DFT results

At the r2SCAN level, P on Si's site next to interstitial C in 4H-SiC (space group P63mc) (4H polytype, charge -1, C1 but nearly Cs symmetry, local vibrational mode: the 3rd highest of 3, in a phonon gap) (remark: its lab check passed, but had no case like this) shows a ¹²C→¹³C isotope shift of the harmonic frequency for the defect's C atom of -2.3 cm-1 and a Δν_harm (¹²C→¹³C, one C at 1.83 Å from defect P) of -5.0 cm-1.